monoclinic ZrO2 [P21/c], Sr on Zr's site next to a vacancy of O, charge +1, spin 1/2, on the O site with 3 Zr at a mean 2.09 Å, about C1 symmetry, nucleus: O with 3 Zr at 2.17 to 2.34 Å and 1 O at 2.24 Å, with the most spin by HSE06 (remark: this charge is never the stable one) -> a_iso(¹⁷O) -43.0 MHz, electron–nuclear dipolar coupling constant T for ¹⁷O (A∥ = A_iso + 2T) -113 MHz, eQV_zz/h at the ¹⁷O nucleus -13.1 MHz, asymmetry parameter η 0.22, local spin population from Voronoi analysis 0.743 electrons, s contribution to the site's PAW-sphere spin magnetisation 0.011 electrons
alpha-Al₂O₃, (Ca(Al)–Si(Al)) defect complex, charge +1, spin 1/2, about C1 symmetry, nucleus: O with 4 Al at 1.84 to 1.98 Å, 2.8 Å from the atom with the most spin by DD-PBE0 on HSE06 geometries -> a_iso(¹⁷O) -3.69 MHz, electron–nuclear dipolar coupling constant T for ¹⁷O (A∥ = A_iso + 2T) -3.80 MHz, eQV_zz/h at the ¹⁷O nucleus 2.27 MHz, local spin population from Voronoi analysis 0.020 electrons
HfSiO4 [I41/amd], Ti on Hf's site next to a vacancy of O, charge +1, spin 1/2, about Cs symmetry, nucleus: O with 1 Si at 1.62 Å, 1 Hf at 2.09 Å and 1 Ti at 2.16 Å, 2.16 Å from the atom with the most spin, mean of 2 alike by r2SCAN on HSE06 geometries (remark: in a test radical the isotropic part was over 25% off the all-electron value) -> a_iso(¹⁷O) 0.09 MHz, electron–nuclear dipolar coupling constant T for ¹⁷O (A∥ = A_iso + 2T) -1.67 MHz
monoclinic Ga₂O₃, (Be(Ga)–Ti(Ga)) defect complex, charge +1, spin 1/2, on the Ga site with 4 O at a mean 1.84 Å and the Ga site with 6 O at a mean 2.00 Å, about Cs symmetry, nucleus: O with 1 Be at 1.92 Å and 2 Ga at 2.10 Å, with the most spin by DD-PBE0 on HSE06 geometries -> a_iso(¹⁷O) -52.9 MHz, electron–nuclear dipolar coupling constant T for ¹⁷O (A∥ = A_iso + 2T) -134 MHz, eQV_zz/h at the ¹⁷O nucleus -14.4 MHz, local spin population from Voronoi analysis 0.921 electrons
monoclinic HfO₂, (Sc(Hf)–Cuᵢ) defect complex, charge -1, spin 1/2, about C1 symmetry, nucleus: O with 4 Hf at 2.12 to 2.30 Å, 2.9 Å from the atom with the most spin by PBEsol on HSE06 geometries (remark: this charge is never the stable one) -> a_iso(¹⁷O) -8.97 MHz, electron–nuclear dipolar coupling constant T for ¹⁷O (A∥ = A_iso + 2T) -6.79 MHz, eQV_zz/h at the ¹⁷O nucleus -0.39 MHz, local spin population from Voronoi analysis 0.061 electrons
tetragonal rutile SnO₂, Au(Sn), charge -1, spin 1, about D2h symmetry, nucleus: O with 2 Sn at 2.02 Å and 1 Au at 2.13 Å, 2.13 Å from the atom with the most spin, mean of 2 alike by HSE06 (remark: the ground state is unsure) -> a_iso(¹⁷O) -59.9 MHz, electron–nuclear dipolar coupling constant T for ¹⁷O (A∥ = A_iso + 2T) -10.5 MHz, eQV_zz/h at the ¹⁷O nucleus 7.62 MHz, asymmetry parameter η 0.12, local spin population from Voronoi analysis 0.127 electrons, s contribution to the site's PAW-sphere spin magnetisation 0.014 electrons
HfZrO₄ [Pc], (La(Zr)–V(O)) defect complex, polar orthorhombic phase, Hf and Zr in alternate (001) planes, charge 0, spin 1/2, on the O site with 1 Hf and 2 Zr at a mean 2.11 Å, about C1 symmetry, nucleus: O with 2 Zr at 2.11 to 2.34 Å and 2 Hf at 2.16 to 2.20 Å, 2.2 Å from the atom with the most spin by HSE06 -> a_iso(¹⁷O) -14.6 MHz, electron–nuclear dipolar coupling constant T for ¹⁷O (A∥ = A_iso + 2T) -5.27 MHz, eQV_zz/h at the ¹⁷O nucleus -0.82 MHz, asymmetry parameter η 0.88, local spin population from Voronoi analysis 0.082 electrons, s contribution to the site's PAW-sphere spin magnetisation 0.002 electrons
cubic Y₂O₃ [Ia-3], (Ca(Y)–Ca(Y)) defect complex, charge -1, spin 1/2, on the Y site with 6 O at a mean 2.28 Å and the Y site with 6 O at a mean 2.28 Å, about C1 symmetry, nucleus: O with 3 Y at 2.24 to 2.27 Å and 1 Ca at 2.38 Å, 2.98 Å from the atom with the most spin by PBEsol on HSE06 geometries (remark: this charge is never the stable one) -> a_iso(¹⁷O) -3.51 MHz, electron–nuclear dipolar coupling constant T for ¹⁷O (A∥ = A_iso + 2T) -10.4 MHz, eQV_zz/h at the ¹⁷O nucleus -1.67 MHz, local spin population from Voronoi analysis 0.069 electrons
wurtzite ZnO, (Ag(Zn)–V(Zn)) defect complex, charge +1, spin 1, about C1 symmetry, nucleus: O with 3 Zn at 2.01 Å, with the most spin by DD-PBE0 on HSE06 geometries (remark: the ground state is unsure) -> a_iso(¹⁷O) -25.9 MHz, electron–nuclear dipolar coupling constant T for ¹⁷O (A∥ = A_iso + 2T) -62.6 MHz, eQV_zz/h at the ¹⁷O nucleus -13.2 MHz, local spin population from Voronoi analysis 0.855 electrons
alpha-quartz SiO2 [P3221], C on O's site next to Zr on Si's site, charge +1, spin 1/2, about C1 symmetry, nucleus: O with 1 Si at 1.61 Å and 1 Zr at 1.93 Å, 2.8 Å from the atom with the most spin by DD-PBE0 on HSE06 geometries (remark: a lower, rearranged state exists) -> a_iso(¹⁷O) -9.06 MHz, electron–nuclear dipolar coupling constant T for ¹⁷O (A∥ = A_iso + 2T) -4.50 MHz, eQV_zz/h at the ¹⁷O nucleus -3.08 MHz, local spin population from Voronoi analysis 0.032 electrons
rutile (TiO₂), Fe(Ti), charge -1, spin 5/2, about D2h symmetry, nucleus: O with 2 Ti at 1.90 to 1.92 Å and 1 Fe at 2.00 Å, 2.0 Å from the atom with the most spin, mean of 4 alike by HSE06 -> a_iso(¹⁷O) -10.8 MHz, electron–nuclear dipolar coupling constant T for ¹⁷O (A∥ = A_iso + 2T) -2.26 MHz, eQV_zz/h at the ¹⁷O nucleus 1.89 MHz, asymmetry parameter η 0.70, local spin population from Voronoi analysis 0.106 electrons, s contribution to the site's PAW-sphere spin magnetisation 0.007 electrons
tetragonal SrTiO₃, (Al(Ti)–V(O)) defect complex, charge +2, spin 1/2, on the O site with 4 Sr and 2 Ti at a mean 2.49 Å, about C1 symmetry, nucleus: O with 1 Al at 1.85 Å, 1 Ti at 2.28 Å and 4 Sr at 2.70 to 2.93 Å, with the most spin, mean of 2 alike by r2SCAN on HSE06 geometries (remark: some of the distortion may be the host's own; in a test radical the isotropic part was over 25% off the all-electron value) -> a_iso(¹⁷O) -68.8 MHz, electron–nuclear dipolar coupling constant T for ¹⁷O (A∥ = A_iso + 2T) -70.2 MHz